{"formula": "TiTa3Pt8", "sg": "Amm2", "xc": "r2SCAN", "K0 [GPa]": 252}
{"formula": "BaPbS2", "sg": "R-3m", "xc": "r2SCAN+rVV10", "V/N [Å³ per atom]": 29.4}
{"formula": "Sr10La2Cu3O6N6", "sg": "Immm", "xc": "r2SCAN", "remark": "the magnetic order is undecided", "maximum on-site magnetic moment [μB]": 0.16, "spontaneous magnetization [T]": 0.02, "unsigned degree of spin polarisation at EF [%]": 79, "magnetic energy difference ΔE = E_other − EFM (lowest-energy other order) [meV per magnetic atom]": 1}
{"formula": "Y2TaGeC2", "sg": "P63/mmc", "xc": "r2SCAN", "net spin moment [μ_B/atom]": 0.00}
{"formula": "W6PoSe5S6", "sg": "C2/m", "xc": "r2SCAN", "r2SCAN high-frequency relative permittivity": 11.62}
{"formula": "NiPd2Te2", "sg": "Ibam", "xc": "r2SCAN", "elastic shear modulus [GPa]": 27, "E-modulus [GPa]": 74}
{"formula": "ScCuSb", "sg": "P3m1", "case": "compare: mixture", "xc": "LDA against the same mixture relaxed again", "formation energy with respect to competing phases (LDA) [meV per atom]": 30}
{"formula": "ThTa26C27", "sg": "Fm-3m", "xc": "r2SCAN", "volumetric mass density [g cm⁻³]": 14.21, "decomposition energy ΔEd (compound minus competing phases) [meV per atom]": 50, "energy of cohesion [eV/atom]": 8.38, "DOS at EF [per eV per atom]": 0.25}
{"formula": "Sc2AlN3", "sg": "C2/m", "xc": "r2SCAN", "net spin moment [μ_B/atom]": 0.00}
{"formula": "Ac3MgIr", "sg": "Imm2", "xc": "r2SCAN+rVV10", "heat of formation [eV/atom]": -0.39}
{"formula": "Sr2MgTeO6", "sg": "I4/m", "case": "(100) face", "xc": "r2SCAN", "E_surf [J m-2]": 1.37}
{"formula": "CrFe2Co4Pt9", "sg": "P4/mmm", "xc": "r2SCAN", "elastic shear modulus [GPa]": 97, "E-modulus [GPa]": 254}
{"formula": "NaSrWReO8", "sg": "I-4", "xc": "HSE06", "heat of formation [eV/atom]": -2.22}
{"formula": "Sc2GaTe", "sg": "I41/amd", "xc": "r2SCAN", "V/N [Å³ per atom]": 22.6}
{"formula": "AlTa52Se27", "sg": "I4", "xc": "r2SCAN+D4", "heat of formation [eV/atom]": -0.48}
{"formula": "Li2AgI3", "sg": "Cmc21", "case": "Te-on-I substitution", "xc": "the study of a defect (r2SCAN+rVV10, along one configuration coordinate)", "acceptor-related photoluminescence bandwidth (room temperature) [eV]": 0.35, "defect electron-phonon coupling strength (Huang-Rhys S)": 16.7}
{"formula": "MnCo4Al5", "sg": "P4/mmm", "case": "(111) surface", "xc": "r2SCAN", "E_surf [J m-2]": 2.29}
{"formula": "TaFeOsAl", "sg": "F-43m", "xc": "r2SCAN", "K0 [GPa]": 260}
{"formula": "CsBiO(SO4)", "sg": "P-1", "case": "(010) surface", "xc": "r2SCAN", "E_surf [J m-2]": 0.15}
{"formula": "Cs3K(TeO3)2", "sg": "P321", "case": "(01-11) face, against: Si", "xc": "band alignment (HSE06, as a correction to r2SCAN+rVV10)", "remark": "about 0.6 eV more on a face of like energy", "HSE06 hole injection barrier from silicon at the most stable surface [eV]": -0.57, "lower of the electron and hole barrier heights from silicon calculated with HSE06 [eV]": -0.57}
{"formula": "B2O2S", "sg": "P63/mcm", "xc": "HSE06", "calculated minimum direct energy gap [eV]": 5.37}
{"formula": "Cs3BiSe4", "sg": "P21/c", "xc": "r2SCAN+rVV10", "calculated minimum direct energy gap [eV]": 1.77}
{"formula": "NaGaGeO4", "sg": "Pna21", "xc": "derived from HSE06, and from the study of self-trapping (r2SCAN, with the carrier's self-interaction removed)", "calculated energy gap minus the level depth of the self-trapped hole polaron [eV]": 2.84}
{"formula": "AgGaSi3H2Br2Cl", "sg": "P-1", "xc": "a search for surface states (r2SCAN)", "calculated energy depth to which empty surface states extend into the bandgap [eV]": 0.00, "calculated extension of filled surface states into the gap from the valence band edge [eV]": 0.00, "calculated portion of the bandgap spanned by surface states [eV]": 0.00}